IBr₃Cl₂ (C2/c)
functional: r2SCAN+rVV10
computed minimum direct band gap: 2.00 eV
computed electronic band gap E_g with SOC included: 1.88 eV

Pr₂SnS₅ (Pbam)
functional: HSE06
remark: 4f levels left out
computed minimum direct band gap: 0.71 eV